rev-vdW-DF2 run on amorphous SiO2 surface model (OH coverage = 4.1 nm⁻²), band of the antisymmetric deformation of CH3 bonded to C (mixed with the scissor of CH2 bonded to C and N; antisymmetric deformation of CH3 bonded to N; 6 modes per cell) at the reacting site after the step O-H* + Hf(NEtMe)4 → O-Hf(NEtMe)3* + HNEtMe, cell area 1.5 nm² (remark: not checked against measurements; one small patch, and a learned potential made the glass; the product may have lower forms) finished: out-of-plane IR intensity per cell = 18 km/mol
PBEsol run on otherwise H-covered Si(001)-2×1, band of the antisymmetric stretch of H bonded to B and Si (mixed with the symmetric stretch of H bonded to B and Si; one mode per cell) at the reacting site after the step B2H6(g) → BH3* + BH3(g) (at the two atoms of one dimer (bare Si and bare Ge)), 2.4 nm² cell (remark: not checked against measurements; the product may have lower forms) finished: out-of-plane IR intensity per cell = 6.4 km/mol